Computed values

r2SCAN meta-GGA run on RbAg2NbS4 in C2 finished: average volume per atom = 28.6 Å^3/atom
r²SCAN+U run on Mn2CrCl6 in Pnnm finished: largest altermagnetic band splitting = 0.29 eV, mean altermagnetic band splitting = 0.110 eV
r²SCAN+rVV10 run on CsGaSnTe4 in P4/nbm finished: theoretical VBM–CBM gap = 0.96 eV
r2SCAN meta-GGA run on CaNi2Zn3 in P6/mmm, no spin finished: shear elastic modulus = 41 GPa, Young's modulus = 108 GPa
HSE06+D3 run on TlLuO2 in P-3m1 finished: enthalpy of formation = -2.49 eV/atom
r²SCAN+U run on titanous fluoride in I41/a finished: enthalpy of formation = -3.66 eV/atom [experimental value: TiF3 (R-3c): formation enthalpy -343.1 kcal/mol (298 K)]
r²SCAN+rVV10 run on Hg3Se2F2 in I213 finished: net magnetic moment μ = 0.00 Bohr magnetons per atom
r2SCAN meta-GGA run on YbCo6Ge6 in P6/mmm (remark: the magnetic order is undecided) finished: largest atomic magnetic moment = 0.67 μB, magnetization = 0.03 T, magnitude of the spin polarisation P at the Fermi energy = 48 %, min(E_non-FM) − E_FM = -2 meV per magnetic atom
r2SCAN meta-GGA run on LiCuS in F-43m finished: ε_∞ (r2SCAN) = 6.46
HSE06 hybrid DFT run on Cd2TeSe in I-42d finished: theoretical smallest valence-to-conduction band separation at the same k-point = 1.41 eV
r2SCAN meta-GGA run on SrIF in P4/nmm finished: shear elastic modulus = 13 GPa, Young's modulus = 31 GPa
DFT (PBE) run on LiVSi2O6 in C2/c finished: ρ_calc = 3.27 g/cm3, energy relative to competing phases = 41 meV per atom, E_coh = 6.03 eV/atom
HSE06 hybrid DFT run on PbSnSe2 in R3m finished: theoretical VBM–CBM gap = 0.40 eV
r²SCAN+U run on RbAgFeF6 in P4/nmm finished: largest atomic magnetic moment = 4.00 μB, magnetization = 0.00 T, min(E_non-FM) − E_FM = -126 meV per magnetic atom
r2SCAN meta-GGA run on Ni2Ga3Sb in R-3m finished: net magnetic moment μ = 0.00 Bohr magnetons per atom
r²SCAN+U run on FeCrO4F in C2/c finished: ρ_calc = 3.43 g/cm3, energy relative to competing phases = -5 meV per atom